Simulation summary

(001) rock-salt titanium mononitride surface [Fm3̄m], 10.5 Å film by DFT (LDA) => electronic density of states near the Fermi level (within about 0.2 eV) 0.403 states/eV per atom
HfZrCN [P3m1] by DFT-r2SCAN => electronic density of states near the Fermi level (within about 0.4 eV) 0.284 states/eV per atom
Hf₂GaSi [Pmn2₁] by DFT-r2SCAN => electronic density of states near the Fermi level (within about 0.2 eV) 0.426 states/eV per atom
beta-divanadium nitride [P3̄1m], neutral interstitial B (Bᵢ), 27-atom cell by DFT-PBEsol => max. displacement of host atoms 0.108 angstrom